Computed values

| Formula | Symmetry | Theory | Result |
|---|---|---|---|
| Mg4PtZn3 | P4/mmm | r2SCAN | Mg–Pt nearest-neighbor distance 2.72 Å; Mg–Zn nearest-neighbor distance 2.81 Å |
| Zn(HSO4)2 | P21/c | r2SCAN | H–O nearest-neighbor distance 0.99 Å; S–O nearest-neighbor distance 1.45 Å; Zn–O nearest-neighbor distance 2.06 Å |
| Sr2Au4GaGe3 | P-4m2, #115 | r2SCAN | Au–Ge nearest-neighbor distance 2.55 Å; Au–Ga nearest-neighbor distance 2.63 Å; Sr–Ge nearest-neighbor distance 3.39 Å |
| PdGaF5 | Immm | r2SCAN | Ga–F nearest-neighbor distance 1.85 Å; Pd–F nearest-neighbor distance 2.11 Å |
| RbHgPdCl5 | C2/c, #15 | r2SCAN+rVV10 | Pd–Cl nearest-neighbor distance 2.32 Å; Hg–Cl nearest-neighbor distance 2.42 Å; Rb–Cl nearest-neighbor distance 3.27 Å |
| MnNp3S6 | Cmc21, #36 | r2SCAN | Mn–S nearest-neighbor distance 2.39 Å; Np–S nearest-neighbor distance 2.74 Å |
| Sc2GeTe | R-3m, #166 | r2SCAN | Sc–Ge nearest-neighbor distance 2.73 Å; Sc–Te nearest-neighbor distance 3.00 Å |
| YRu6P4 | P-6m2 | r2SCAN | Ru–P nearest-neighbor distance 2.33 Å; Y–P nearest-neighbor distance 2.93 Å |
| Ce3Ru4Ge13 | P42mc, #105 | r2SCAN | Ru–Ge nearest-neighbor distance 2.48 Å; distance between nearest germanium atoms 2.59 Å; Ce–Ge nearest-neighbor distance 3.09 Å |
| Ca3Pd4Al7 | C2/m, #12 | r2SCAN | Pd–Al nearest-neighbor distance 2.52 Å; Ca–Pd nearest-neighbor distance 2.95 Å |
| K2CoS2 | Ibam, #72 | r2SCAN+rVV10 | Co–S nearest-neighbor distance 2.31 Å; K–S nearest-neighbor distance 3.16 Å |
| (H5O2)(BF4) | P21/c | r2SCAN+rVV10 | H–O nearest-neighbor distance 0.97 Å; B–F nearest-neighbor distance 1.39 Å |
| C12H19BiCl2N2 | P-1, #2 | r2SCAN+rVV10 | H–C nearest-neighbor distance 1.09 Å; distance between nearest carbon atoms 1.39 Å; N–C nearest-neighbor distance 1.47 Å; C–Bi nearest-neighbor distance 2.24 Å; H–Cl nearest-neighbor distance 2.63 Å |
| Tl2MnGaO6 | P1, #1 | r2SCAN | Mn–O nearest-neighbor distance 1.90 Å; Ga–O nearest-neighbor distance 1.93 Å; Tl–O nearest-neighbor distance 2.14 Å |
| Mg2Pd2In | P4/mbm, #127 | r2SCAN | Mg–Pd nearest-neighbor distance 2.69 Å; Pd–In nearest-neighbor distance 2.79 Å |
| MnNi4 | Immm, #71 | r2SCAN | distance between nearest nickel atoms 2.44 Å; Mn–Ni nearest-neighbor distance 2.52 Å |